Computed values

Within r2SCAN meta-GGA, RbLi2BrCl2 [Immm] (-0.8% uniaxial strain along [010]) (remark: doubtful) is found to have a hole mass (harmonic mean over directions) of 1.545 m_e.
Within PBEsol+DMFT, Co2NiSi2 [P3m1] is found to have a largest lasting moment of a d shell in the paramagnet of 1.255 μB, a largest instantaneous moment of a d shell of 1.707 μB and a mass enhancement of the quasiparticles of 2.741.
Within DFT (PBEsol), tetragonal nickel niobate (NiNb2O6) [P42/mnm] is found to have a magnetic moment of 0.22 μB per atom.
Within HSE06 hybrid DFT, orthorhombic ZnCd2S2Se [Cmc21] is found to have a calculated smallest direct gap of 2.263 eV.
Within rev-vdW-DF2, monoclinic PtHf2Se3Te3 [Cm] ([100] axis strained uniaxially by +0.8%) is found to have a volume of 26.4 Å³ per atom.
Ga4TaNb3O16 [C2] (-2.4% uniaxial strain along [001]) was studied in DFT (PBEsol), where its calculated band gap equals 3.22 eV.
Within PBE0, triclinic C16H11N3 [P-1] (at p = 4 GPa) is found to have a calculated smallest direct gap of 2.924 eV.
Within PET-OMat-S (machine-learned potential), CrMnNi6 [P4/mmm] is found to have a formation energy of -0.07 eV per atom.
orthorhombic PbSi4 [Imm2] was studied in r2SCAN meta-GGA, where its elastic Debye temperature equals 382.1 K.
Within r2SCAN meta-GGA, triclinic RuNiCu6Rh4 [P-1] is found to have a volume of 12.5 Å³ per atom.
Zr3In2S6 [C2/m] (-2.25% biaxial strain in the (010) plane, other dimensions held) was studied in r2SCAN meta-GGA, where its mean distance to the nearest neighbour equals 2.652 Å, its shortest distance from S to its first shell of neighbours equals 2.573 Å and its longest distance from S to its first shell of neighbours equals 2.597 Å.
Within PET-OMAD-S (machine-learned potential), rhombohedral Ga3Al2P4As [R3m] is found to have a bulk modulus of 77 GPa.
tetragonal AlPt3Mn2 [P4mm] (lattice fixed to that of Mn2Au3Al) was studied in r2SCAN meta-GGA, where its density of states within about 0.2 eV of the Fermi level equals 0.490 states/eV per atom, its spin polarisation near the Fermi level equals -28.77 % and its largest spin moment on one atom equals 4.146 μB.
rhombohedral RhV3Ti2 [R-3m] (lattice fixed to that of Hf2V3Rh) was studied in OFR2, where its calculated band gap equals 0.00 eV.
triclinic Co3P2O8 [P-1] was studied in r2SCAN meta-GGA, where its density equals 4.186 g/cm³, its mean distance to the nearest neighbour equals 1.644 Å, its lattice constant a equals 4.937 Å, its lattice constant b equals 5.143 Å, its lattice constant c equals 6.470 Å and its mean distance from the Co site to its 4 nearest neighbours equals 2.023 Å. Experiment gives Co3P2O8 (monoclinic, P21/c) a density of 3.8 g/cm³.
Within OFR2, rhombohedral BiCa3O6 [R-3] is found to have a formation energy of -2.10 eV per atom.